Compound; Case; Method; Remark; Result
S substituting for Ni at the NiAl(110)/Ta-terminated WC-type TaN(0001) coincidence interface; area per solute 1.51 nm², supercell with 13:20 surface cells, rotation angle 16.1°, in-plane strains in TaN of 1.5% and -0.6%; GGA-PBEsol; "the same calculation in r2SCAN missed its lab check; an idealized interface, with no sites tried inside the TaN; the conductor would break within itself first"; Rice-Wang strengthening energy per solute atom (positive = strengthening, negative = embrittling), solute remaining on the NiAl surface -1.06 eV
Al-doped Σ3 (111)[1-10] symmetric tilt grain boundary of fcc Ir; one solute per 0.77 nm² of boundary area; RPBE; only its sign in r2SCAN was checked against measurements; change in Griffith work of interfacial separation per solute atom (Rice-Wang, negative if embrittling), solute at the energetically preferred site on either fracture surface -0.16 eV
Pd at the Cu(111)/Ru(0001) coincidence interface; area per solute 0.72 nm², surface cell ratio 13:12, relative rotation 16.1°, residual Ru strain -2.7% / -2.7%; RPBE; "the same calculation in r2SCAN missed its lab check; an idealized interface, with no sites tried inside the Ru; the conductor would break within itself first"; ΔW_sep per solute atom (Rice-Wang), solute on the Ru fracture surface, negative for embrittlement 0.46 eV
substitutional Co on the Al sublattice at the Σ5 (310)/[001] STGB in θ-CuAl2; one solute per 0.91 nm² of boundary area; GGA-PBEsol; "not checked against measurements; a lower, rearranged form isn't counted"; Rice-Wang strengthening energy per solute atom (positive = strengthening, negative = embrittling), solute left at its as-cleaved site 0.73 eV
Rh (fcc) sigma-9 (114)[1-10] symmetric tilt boundary containing Co; one solute per 1.23 nm² of boundary area; GGA-PBEsol; "only its sign in r2SCAN was checked against measurements; the fracture surfaces are metastable"; change in Griffith work of interfacial separation per solute atom (Rice-Wang, negative if embrittling), solute at the energetically preferred site on either fracture surface -0.05 eV
O at the Σ7 (321)[-111] symmetric tilt grain boundary in bcc Mo; one solute atom per 0.93 nm²; RPBE; only its sign in r2SCAN was checked against measurements; Rice-Wang strengthening energy per solute atom (positive = strengthening, negative = embrittling), solute left at its as-cleaved site -1.59 eV
Cl substituting for Ni at the Σ3 (112)[1-10] symmetric tilt grain boundary in CsCl-type NiAl; one solute atom per 0.80 nm²; RPBE; not checked against measurements; change in Griffith work of interfacial separation per solute atom (Rice-Wang, negative if embrittling), solute at the energetically preferred site on either fracture surface -4.80 eV
Ti substituting for Ru at the coincidence interface of RuAl(110) with Ti-terminated TiN(111); area per solute 1.64 nm², supercell with 13:21 surface cells, rotation angle 11.3°, in-plane strains in TiN of 1.7% and -1.2%; RPBE; "the same calculation in r2SCAN missed its lab check; an idealized interface, with no sites tried inside the TiN; the conductor would break within itself first"; Rice-Wang strengthening energy per solute atom (positive = strengthening, negative = embrittling), solute remaining on the RuAl surface -0.83 eV